First-principles data

crystal, system, method, remark, result
H in a subsurface interstitial site of TiN(100), "1.4 hydrogen atoms per nm², in the most stable of the sites lying up to 2.15 Å under the surface", rev-vdW-DF2, -, maximal displacement magnitude among host atoms 0.26 Å; lattice distortion energy of the host 0.79 eV
transition state for diffusion of N into the Si/Ti-terminated C54-TiSi2(131) surface, "axes a < b < c, 1.4 N atoms/nm², between its most stable site up to 2.15 Å deep and that 2.15 to 4.3 Å deep", rev-vdW-DF2, -, maximal displacement magnitude among host atoms 0.33 Å; lattice distortion energy of the host 0.87 eV
F absorbed interstitially just under the (10-11) surface of Ru, "1.5 fluorine atoms per nm², in the most stable of the sites lying 2.15 to 4.3 Å under the surface", rev-vdW-DF2, "metastable, as a structure with a displaced host atom lies lower", maximal displacement magnitude among host atoms 0.55 Å; lattice distortion energy of the host 2.95 eV
O absorbed interstitially just under the (110) surface of W, "weakest-bound of 6 O_ads per cell (10.5 nm⁻²) taken to its lowest-energy O_sub site ≤ 2.15 Å deep, the rest remaining O_ads", rev-vdW-DF2, -, max. host atom displacement (combined effect of all O in the cell) 0.40 Å; substrate deformation energy per supercell caused by all its O atoms 1.76 eV
transition state for diffusion of O into the Si-terminated hexagonal MoSi2(10-11) surface, "oxygen coverage 1.4 nm⁻², connecting the most favorable sites at most 2.15 Å and 2.15–4.3 Å beneath the surface", rev-vdW-DF2, -, maximal displacement magnitude among host atoms 0.46 Å; lattice distortion energy of the host 1.42 eV